{"formula": "amorphous-phase InGaZnO4", "case": "O atom (bonded to 3 In and 1 Zn; 3.09 Å from the defect) at an O vacancy holding two H (charge 0; as two H on metals; the missing O was bonded to 1 In, 1 Ga and 1 Zn; nearest metals Ga at 1.8 Å, Zn at 2.2 Å, In at 2.3 Å, Zn at 2.8 Å and Ga at 3.6 Å)", "xc": "r2SCAN", "remark": "not checked against measurements; a learned potential made the glass; includes a lasting rearrangement of the glass; with the core hole its sign may differ", "initial-state chemical shift of the O 1s binding energy from its mean in the defect-free film [eV]": 0.62, "initial-state oxygen 1s core-electron binding energy minus that of the same atom without the defect [eV]": 0.35}